{"compound": "CoMnNi", "space_group": "P3m1", "system": "on the lattice of CoPtNi", "method": "PBE", "net magnetization [μB per atom]": 1.86}
{"compound": "NiCO3", "space_group": "R-3c", "system": "-1% uniaxial strain along [11-20]", "method": "r2SCAN", "net magnetization [μB per atom]": 0.00}